{"compound": "α-cristobalite SiO2(101) with 4.9 single silanols per nm²", "system": "band of the Si-O stretch of OH bonded to Si (one mode per cell) at the reacting site after the step Hf-O-H* + Ti(OMe)4 → Hf-O-Ti(OMe)3* + MeOH (earlier: HfCl4 binds at O-H and loses Cl as HCl, then H2O replaces the grafted group's Cl with OH, releasing HCl (three times)), 1.6 nm² cell", "method": "PBEsol", "remark": "the product may have lower forms", "mean length of the bonds involved in the stretch [Å]": 1.621}
{"compound": "amorphous InGaZnO4 with 6.9 OH per nm²", "system": "band of the symmetric W-F stretch of F bonded to W (one mode per cell) at the reacting site after the step O-WF5* + H2O → O-WF4(OH)* + HF (earlier: WF6 binds at O-H and loses F as HF), 1.2 nm² cell", "method": "PBEsol", "remark": "one small patch, and a learned potential made the glass; the product may have lower forms", "mean length of the bonds involved in the stretch [Å]": 1.901}
{"compound": "hydroxylated (1̄11) surface of monoclinic HfO₂ with 2.3 terminal OH/nm² and 2.3 bridging OH/nm²", "system": "band of the O-H stretch of hydrogen-bonded OH bonded to two Hf (one mode per cell) at the reacting site before the step O-H* + O-Hf(OH)3* → (O)2Hf(OH)2* + H2O (earlier: HfCl4 binds at O-H and loses Cl as HCl, then H2O replaces the grafted group's Cl with OH, releasing HCl (three times)), simulation cell of 1.3 nm²", "method": "r²SCAN+rVV10", "mean length of the bonds involved in the stretch [Å]": 1.000, "longitudinal Cartesian force constant between the bonded atoms [eV/Å²]": 32.8, "H-bond contact distance between H and O [Å]": 1.71}
{"compound": "β-Si3N4(0001) with 6.0 NH2 and 6.0 NH per nm²", "system": "band of the symmetric N-H stretch of hydrogen-bonded NH2 bonded to Si (one mode per cell) at the reacting site after the step N-H* + Si(nPr)(OMe)3 → N-Si(nPr)(OMe)2* + MeOH, 1.5 nm² cell", "method": "r²SCAN+rVV10", "remark": "the product may have lower forms", "mean length of the bonds involved in the stretch [Å]": 1.014, "longitudinal Cartesian force constant between the bonded atoms [eV/Å²]": 40.8, "dHB(H···N/O) [Å]": 2.17}
{"compound": "Ge(100)-(2×1), with one SH and one H on each dimer, and every SH on the same side of the row", "system": "band of the S-H stretch of SH bonded to Ge and Hf (one mode per cell) at the reacting site after the step S-H* + HfCl4 → S-HfCl3* + HCl, 1.3 nm² cell", "method": "rev-vdW-DF2", "remark": "the product may have lower forms", "mean length of the bonds involved in the stretch [Å]": 1.361}
{"compound": "clean Ru(0001)", "system": "band of the antisymmetric C-H stretch of CH3 bonded to Al (2 modes per cell) at the reacting site after the step AlMe3 → AlMe2* + Me*, simulation cell of 1.0 nm²", "method": "rev-vdW-DF2", "remark": "the product may have lower forms", "mean length of the bonds involved in the stretch [Å]": 1.103}
{"compound": "GaN(101̄0) with 1 ML NH₂ atop surface Ga and 1 ML H atop surface N (one per site)", "system": "band of the Ga-N stretch of NH2 bonded to Ga (mixed with the antisymmetric Ga-N stretch of NH bonded to three Ga; 6 modes per cell), simulation cell of 1.0 nm²", "method": "PBEsol", "mean length of the bonds involved in the stretch [Å]": 1.894}
{"compound": "Si₀.₅Ge₀.₅(100) surface with OH on the dimer Si and H on the dimer Ge, in a zigzag pattern along each row", "system": "band of the Ge-H stretch of GeH bonded to Ge and two Si (one mode per cell) at the reacting site after the step O-H* + SiMe3(NMe2) → O-SiMe3* + HNMe2, simulation cell of 1.2 nm²", "method": "rev-vdW-DF2", "remark": "one random arrangement of the alloy; the product may have lower forms", "mean length of the bonds involved in the stretch [Å]": 1.556}
{"compound": "AlN(101̄0) with 1 ML OH atop surface Al and 1 ML H atop surface N (one per site)", "system": "band of the antisymmetric Hf-N stretch of N bonded to two C and Hf (mixed with the rock of CH3 bonded to N; skeletal bend at N bonded to two C and Hf; 2 modes per cell) at the reacting site after the step O-H* + Hf(NMe2)4 → O-Hf(NMe2)3* + HNMe2, simulation cell of 0.9 nm²", "method": "PBEsol", "remark": "the product may have lower forms", "mean length of the bonds involved in the stretch [Å]": 2.068}
{"compound": "H/Si(001)-(2×1) (fully covered apart from the reacting sites)", "system": "band of the symmetric Ge-H stretch of GeH3 bonded to Ge (one mode per cell) at the reacting site after the step Ge2H6(g) → Ge2H5* + H* (at the two atoms of one dimer (bare Ge and bare Ge)), simulation cell of 2.4 nm²", "method": "PBEsol", "remark": "the product may have lower forms", "mean length of the bonds involved in the stretch [Å]": 1.538}
{"compound": "bare Ir(111)", "system": "band of the Ir-H stretch of IrH bonded to 9 Ir (one mode per cell) at the reacting site after the step H2O → OH* + H* (H2O dissociates at a bond to H), 1.0 nm² cell", "method": "rev-vdW-DF2", "remark": "the product may have lower forms", "mean length of the bonds involved in the stretch [Å]": 1.616}
{"compound": "hydroxylated α-Al2O3(1-102), with 4.1 terminal OH and 4.1 bridging OH per nm²", "system": "band of the O-H stretch of weakly hydrogen-bonded OH bonded to Al (one mode per cell) at the reacting site after the step O-H* + HfCl4 → O-HfCl3* + HCl, 1.2 nm² cell", "method": "rev-vdW-DF2", "remark": "the product may have lower forms", "mean length of the bonds involved in the stretch [Å]": 0.969}
{"compound": "clean W(110)", "system": "band of the W-O stretch of O bonded to Mo and three W (mixed with the Mo-O stretch of O bonded to Mo and three W; the highest in wavenumber of 3 such; one mode per cell) at the reacting site after the step MoO2Cl* → MoO2* + Cl* (earlier: MoO2Cl2 dissociates at its bond to Cl), simulation cell of 1.1 nm²", "method": "PBEsol", "remark": "other bonds also changed, which the equation doesn't show; the product may have lower forms", "mean length of the bonds involved in the stretch [Å]": 2.112}
{"compound": "clean Mo(110)", "system": "band of the C-C stretch of CH bonded to two C and Mo (mixed with the bend of CH bonded to two C and two Mo; the 3rd highest in wavenumber of 3 such; one mode per cell) at the reacting site after the step C5H5* → C5H4* + H* (earlier: Cp is adsorbed alone), simulation cell of 1.1 nm²", "method": "rev-vdW-DF2", "remark": "the product may have lower forms", "mean length of the bonds involved in the stretch [Å]": 1.439}
{"compound": "clean SnO₂(110) (rutile)", "system": "band of the symmetric Hf-O stretch of O bonded to Hf and two Sn (mixed with the skeletal bend at Sn bonded to six O; one mode per cell) at the reacting site after the step HfCl4 → HfCl3* + Cl*, simulation cell of 1.3 nm²", "method": "PBEsol", "remark": "the product may have lower forms", "mean length of the bonds involved in the stretch [Å]": 2.034}